Calculated properties

Ta2AlC [R3m] | SevenNet-l3i5 (machine-learned potential) | C44: 65.86 GPa | Poisson's ratio from the Hill-averaged bulk and shear moduli: 0.339 | longitudinal sound speed in the polycrystalline material: 4.798 km/s | S-wave velocity of the polycrystalline material: 2.368 km/s | elastic-constant Debye temperature T_D: 324.1 K; vs lab value: Ta2AlC (211 MAX phase, P63/mmc): Poisson's ratio = 0.2, longitudinal speed of sound = 5350 m/s, transverse speed of sound = 3250 m/s, Debye temperature = 326 K (calorimetric)
Mn5Si [P4/mmm] | DFT (r2SCAN) (remark: doubtful: it relaxed to a cell whose proportions differ from the given one's by over 8%) | C44: 78.63 GPa | largest single-site spin moment (m_max): 3.833 μB
AgHfZr [P4/nmm] | MACE-MPA-0 (machine-learned potential) (remark: doubtful: it relaxed to a cell whose proportions differ from the given one's by over 8%) | C44: 65.95 GPa | Poisson's ratio from the Hill-averaged bulk and shear moduli: 0.357 | longitudinal sound speed in the polycrystalline material: 3.833 km/s | S-wave velocity of the polycrystalline material: 1.807 km/s | elastic-constant Debye temperature T_D: 219.4 K
Cr2Rh5V [I4/mmm] | SevenNet-0 (machine-learned potential) | C44: 96.94 GPa | Poisson's ratio from the Hill-averaged bulk and shear moduli: 0.391 | longitudinal sound speed in the polycrystalline material: 5.545 km/s | S-wave velocity of the polycrystalline material: 2.347 km/s | elastic-constant Debye temperature T_D: 330.4 K
BaS2Zn [P42/m] | optB88-vdW | C44: 19.43 GPa | highest Γ-point phonon frequency of the simulation cell: 298.5 cm-1 | Poisson's ratio from the Hill-averaged bulk and shear moduli: 0.299 | longitudinal sound speed in the polycrystalline material: 3.809 km/s | S-wave velocity of the polycrystalline material: 2.038 km/s | elastic-constant Debye temperature T_D: 214.1 K
RhRu4Ti5 [P4/mmm] | PET-OMAD-S (machine-learned potential) | C44: 82.21 GPa | Poisson's ratio from the Hill-averaged bulk and shear moduli: 0.304 | longitudinal sound speed in the polycrystalline material: 6.099 km/s | S-wave velocity of the polycrystalline material: 3.239 km/s | elastic-constant Debye temperature T_D: 445.2 K
Cu2I4Mg [I-42m] | hybrid DFT (HSE06) | C44: 12.27 GPa | Poisson's ratio from the Hill-averaged bulk and shear moduli: 0.304 | longitudinal sound speed in the polycrystalline material: 2.646 km/s | S-wave velocity of the polycrystalline material: 1.403 km/s | elastic-constant Debye temperature T_D: 144.6 K
Y2SnN [R-3m] | MACE-MPA-0 (machine-learned potential) | C44: 43.98 GPa | Poisson's ratio from the Hill-averaged bulk and shear moduli: 0.249 | longitudinal sound speed in the polycrystalline material: 4.691 km/s | S-wave velocity of the polycrystalline material: 2.711 km/s | elastic-constant Debye temperature T_D: 324.7 K
Ga2InLaPt [P4/nmm] | PET-MAD-S 1.6 (machine-learned potential) | C44: 25.88 GPa | Poisson's ratio from the Hill-averaged bulk and shear moduli: 0.351 | longitudinal sound speed in the polycrystalline material: 3.511 km/s | S-wave velocity of the polycrystalline material: 1.684 km/s | elastic-constant Debye temperature T_D: 202.7 K
Al2AuSc3 [P4/mmm] | PET-OMat-S (machine-learned potential) | C44: 70.31 GPa | Poisson's ratio from the Hill-averaged bulk and shear moduli: 0.326 | longitudinal sound speed in the polycrystalline material: 4.760 km/s | S-wave velocity of the polycrystalline material: 2.419 km/s | elastic-constant Debye temperature T_D: 299.7 K
Ca3ClI2P [P4/mmm] | PET-OMAD-S (machine-learned potential) | C44: 15.93 GPa | highest Γ-point phonon frequency of the simulation cell: 242.9 cm-1 | Poisson's ratio from the Hill-averaged bulk and shear moduli: 0.238 | longitudinal sound speed in the polycrystalline material: 4.453 km/s | S-wave velocity of the polycrystalline material: 2.612 km/s | elastic-constant Debye temperature T_D: 276.9 K
ordered In0.5Ga0.5S0.5Te0.5 [P-3m1] | rVV10 | C44: 10.07 GPa | Poisson's ratio from the Hill-averaged bulk and shear moduli: 0.295
AlC2Hf [P4/mmm] | PET-OMat-S (machine-learned potential) | C44: 106.2 GPa | Poisson's ratio from the Hill-averaged bulk and shear moduli: 0.248 | longitudinal sound speed in the polycrystalline material: 6.583 km/s | S-wave velocity of the polycrystalline material: 3.811 km/s | elastic-constant Debye temperature T_D: 558.6 K
Ca3GaIn2Mg3 [P-62m] | PET-OMat-S (machine-learned potential) | C44: 34.62 GPa | Poisson's ratio from the Hill-averaged bulk and shear moduli: 0.282 | longitudinal sound speed in the polycrystalline material: 4.186 km/s | S-wave velocity of the polycrystalline material: 2.305 km/s | elastic-constant Debye temperature T_D: 256.0 K
La5RuTe4 [I4/m] | PET-OMAD-S (machine-learned potential) | C44: 9.74 GPa | Poisson's ratio from the Hill-averaged bulk and shear moduli: 0.314 | longitudinal sound speed in the polycrystalline material: 3.464 km/s | S-wave velocity of the polycrystalline material: 1.806 km/s | elastic-constant Debye temperature T_D: 190.5 K
AlAs2B2Sb [P3m1] | hybrid DFT (HSE06) | C44: 63.87 GPa | Poisson's ratio from the Hill-averaged bulk and shear moduli: 0.201 | longitudinal sound speed in the polycrystalline material: 6.365 km/s | S-wave velocity of the polycrystalline material: 3.894 km/s | elastic-constant Debye temperature T_D: 487.3 K
hexagonal perovskite barium nickelate | DFT-PBEsol | C44: 0.42 GPa | Poisson's ratio from the Hill-averaged bulk and shear moduli: 0.400
H2Ra2Te [I4/mmm] | hybrid DFT (HSE06) | C44: 15.03 GPa | Poisson's ratio from the Hill-averaged bulk and shear moduli: 0.268 | longitudinal sound speed in the polycrystalline material: 2.786 km/s | S-wave velocity of the polycrystalline material: 1.568 km/s | elastic-constant Debye temperature T_D: 168.6 K
Fr2RbSb [P63/mmc] | PET-MAD-S 1.6 (machine-learned potential) | C44: 4.48 GPa | Poisson's ratio from the Hill-averaged bulk and shear moduli: 0.321 | longitudinal sound speed in the polycrystalline material: 1.957 km/s | S-wave velocity of the polycrystalline material: 1.005 km/s | elastic-constant Debye temperature T_D: 89.05 K
Co2Fe3Ni [P3m1] | MEAM (force field) (remark: not the ground state) | C44: 58.41 GPa | Poisson's ratio from the Hill-averaged bulk and shear moduli: 0.346 | longitudinal sound speed in the polycrystalline material: 5.870 km/s | S-wave velocity of the polycrystalline material: 2.848 km/s | elastic-constant Debye temperature T_D: 423.2 K
ordered Ga0.6Al0.4P0.6Sb0.4 [R3m] | PET-OMAD-S (machine-learned potential) | C44: 31.47 GPa | Poisson's ratio from the Hill-averaged bulk and shear moduli: 0.283 | Vickers hardness predicted by an empirical model: 4.998 GPa
Al4MnPd3 [P4/mmm] | MACE-MPA-0 (machine-learned potential) | C44: 82.25 GPa | Poisson's ratio from the Hill-averaged bulk and shear moduli: 0.353 | longitudinal sound speed in the polycrystalline material: 5.007 km/s | S-wave velocity of the polycrystalline material: 2.387 km/s | elastic-constant Debye temperature T_D: 332.0 K
V4CrMn [P4/mmm] | MACE-MPA-0 (machine-learned potential) | C44: 80.36 GPa | Poisson's ratio from the Hill-averaged bulk and shear moduli: 0.326 | longitudinal sound speed in the polycrystalline material: 7.119 km/s | S-wave velocity of the polycrystalline material: 3.617 km/s | elastic-constant Debye temperature T_D: 519.5 K
CdSe (cadmium selenide) [P42/mnm] | DFT-PBEsol | C44: 10.85 GPa | Poisson's ratio from the Hill-averaged bulk and shear moduli: 0.411; vs lab value: CdSe (P63mc): Poisson's ratio = 0.37